Simulation summary

When tetragonal CaPt3Ge (space group #129) is calculated with r²SCAN+rVV10, from the Fermi surface, the mean plasma frequency is 3.11 eV.
When BiSn3Te4 (space group R-3m) is calculated with r²SCAN+rVV10, from the Fermi surface, the mean plasma frequency is 4.56 eV.
When CsSn6Te8 (space group P-3) is calculated with r²SCAN+rVV10, from the Fermi surface, the mean plasma frequency is 1.76 eV.
We ran r²SCAN, from the Fermi surface on tetragonal Sc2In3 (space group #83) and found that its mean plasma frequency is 3.22 eV.
When TiV2N (space group P4/nmm) is calculated with r²SCAN, from the Fermi surface, the mean plasma frequency is 3.00 eV.
When tetragonal KPb4S5 (space group #87) is calculated with r²SCAN+rVV10, from the Fermi surface, the mean plasma frequency is 2.37 eV.
When Cu2Sb-type MnAlGe is calculated with r²SCAN, from the Fermi surface, the mean plasma frequency is 3.58 eV.
We ran r²SCAN, from the Fermi surface on Ba3Pb2BiO9 (space group P-1) and found that its mean plasma frequency is 2.85 eV.